| Formula | Space group | System | experiment | Theory | Remark | Result |
|---|---|---|---|---|---|---|
| LaCu2Ga2 | P4/nmm, no. 129 | - | - | PBEsol | - | density of electronic states g(E) within roughly 0.2 eV on either side of the Fermi level 0.658 states/eV per atom; arithmetic mean of the Voigt and Reuss shear moduli 33.67 GPa; Young's modulus (Voigt–Reuss–Hill average) 90.46 GPa; elastic stiffness c11 165.4 GPa; elastic stiffness c12 40.32 GPa; elastic stiffness c13 84.67 GPa |
| TeAsI | P3m1, no. 156 | - | - | PET-MAD-S 1.6+D3(BJ) (machine-learned potential) | - | elastic stiffness c44 11.38 GPa; Poisson's ratio (Hill) 0.245 |
| Mg2ScSbN4 | Pmn21 | - | - | HSE06 | - | theoretical smallest direct gap 3.661 eV |
| LiScNiSi | F-43m | - | - | LDA | - | lowest zone-center optical phonon frequency (negative if imaginary) 223.4 cm⁻¹ |
| MgIr2Sn2 | P-3m1, no. 164 | - | - | AM05 | - | E_form -0.30 eV atom⁻¹ |
| Mg2SnSiAs4 | I-4, no. 82 | -2% biaxial strain in the (100) plane | - | DD-RSH-CAM | - | absorption edge at α = 10 μm⁻¹ 2.442 eV; 589 nm reflectivity 32.42 %; real refractive index (589 nm) 3.641; extinction coefficient k at 589 nm 0.117; real refractive index (193 nm) 1.676; extinction coefficient k at 193 nm 2.428 |
| Y2Mn2Ga2Ge | C2/m, no. 12 | - | - | HSE06 | - | density of electronic states g(E) within roughly 0.2 eV on either side of the Fermi level 0.419 states/eV per atom |
| C2H2Cl4 | P21/c | at 2 GPa | - | MN12-SX | - | theoretical E_gap 6.59 eV |
| C16H16N2S4 | P-1, no. 2 | at 2 GPa | - | r2SCAN+D3(BJ)-ATM | - | theoretical E_gap 1.82 eV |
| W3Ru2Ni | P4/mmm, no. 123 | - | - | HSE03 | - | density of electronic states g(E) within roughly 0.2 eV on either side of the Fermi level 0.676 states/eV per atom; arithmetic mean of the Voigt and Reuss shear moduli 130.8 GPa; Young's modulus (Voigt–Reuss–Hill average) 343.9 GPa; elastic stiffness c11 559.1 GPa; elastic stiffness c12 133.1 GPa; elastic stiffness c13 246.9 GPa |
| C6F4Br2 | P21/c, no. 14 | - | - | HSE06+D3(BJ) | - | me* 0.62 m0 |
| TaNbCr2Co2 | Imm2 | - | - | r2SCAN | - | V/N 13.0 A^3/atom |
| CuClI | P-1, no. 2 | - | - | r2SCAN+D3(BJ) | - | E_form -0.54 eV atom⁻¹ |
| Mg6GeO8 | Fm-3m, no. 225 | -0.8% biaxial strain in the (001) plane | - | PBEsol | doubtful | hole effective mass (harmonic mean over directions) 1.492 m0 |
| ordered Zr0.75Ti0.25Te2 | R-3m, no. 166 | at 1 GPa | - | LDA | doubtful | density of electronic states g(E) within roughly 0.4 eV on either side of the Fermi level 0.397 states/eV per atom |
| RhAg2Cu3 | P3m1 | - | - | MACE-MPA-0 (machine-learned potential) | - | bulk elastic modulus 119 GPa |
| Cu2HfZr2S8 | C2/m, no. 12 | - | - | PBEsol | - | density of electronic states g(E) within roughly 0.4 eV on either side of the Fermi level 0.400 states/eV per atom |
| tin monosulfide | P21/m, no. 11 | +1% biaxial strain in the (001) plane | - | r2SCAN+rVV10 | - | longest Sn bond length in the first coordination shell 3.283 angstrom; strain along the (001) plane normal -0.592 % |
| SnGe2SiO8 | Cmmm, no. 65 | - | - | r2SCAN | - | lattice parameter a 6.218 angstrom; b lattice parameter 6.336 angstrom; c-axis length 5.847 angstrom; density 6.056 g/cc; ⟨dNN⟩ 1.857 angstrom |
| tungsten(VI) oxide | Pm-3m, no. 221 | at 10 GPa | WO3 (P21/c) at ambient pressure: smallest direct gap 3.5 eV (direct optical gap, photoelectrochemical) | PBEsol | - | theoretical smallest direct gap 1.714 eV |
| Ba2TlNbO6 | Fm-3m | - | - | revTPSS | doubtful: it includes the strain energy of another functional's geometry | E_form -2.40 eV atom⁻¹ |
| LaMnSbO6 | P312, no. 149 | at 3 GPa | - | PBEsol | doubtful | hole effective mass (harmonic mean over directions) 4.463 m0 |
| C4HN5 | P21/c, no. 14 | +2.4% biaxial strain in the (010) plane, other dimensions held | - | DD-r2SCANH | - | theoretical smallest direct gap 7.162 eV |
| PtCo5 | P-62m | - | - | PBEsol | - | V/N 11.2 A^3/atom |
| Co4VGe | Pmc21 | - | - | PET-OMat-S (machine-learned potential) | doubtful: the cells may differ in a second way, such as a distortion that only some of them made, so their differences needn't come from the stated change | V/N 11.3 A^3/atom |
| BiAlH6 | Fm-3m, no. 225 | - | - | LDA | - | V/N 13.9 A^3/atom |
| CoAg3Sn4 | P-3m1, no. 164 | - | - | r2SCAN+rVV10 | - | theoretical E_gap 0.00 eV |
| Fe6Mn3PdNi2 | P4/mmm | - | - | PBEsol | doubtful | elastic stiffness c13 140.4 GPa; elastic stiffness c33 300.5 GPa; elastic stiffness c44 157.2 GPa; maximum atom-resolved spin moment 2.017 Bohr magnetons; Poisson's ratio (Hill) 0.247; polycrystalline longitudinal sound velocity 6.239 km s⁻¹ |
| HfOI2 | R3m | at 1 GPa | - | r2SCAN+D3(BJ) | - | V/N 23.2 A^3/atom |
| CdSb2 | Pa-3, no. 205 | - | - | r2SCAN | - | density of electronic states g(E) within roughly 0.4 eV on either side of the Fermi level 0.591 states/eV per atom; E − E(I4122) 198.7 meV per atom |
| C10H22Cl4Se2Sn | C2/c, no. 15 | at 1 GPa | - | rVV10 | - | theoretical smallest direct gap 2.447 eV |
| Hf4NbC4 | I4/m, no. 87 | -2% biaxial strain in the (001) plane | - | LDA | - | theoretical E_gap 0.00 eV |